[DFT-r2SCAN] CsCl-type PdAl: magnetic moment per atom = 0.0 Bohr magnetons per atom
[DFT-r2SCAN] Zr2Nb2C3 (space group R-3m): volume per atom = 14 A^3/atom